First-principles data

Pd2CdZn6 (#189) / MACE-MPA-0 (machine-learned potential) / C44: 12.03 GPa / Poisson's ratio (Hill): 0.406 / polycrystalline longitudinal sound velocity: 3.640 km/s / transverse elastic wave velocity in the polycrystal: 1.451 km/s / θD from elastic constants: 195.0 K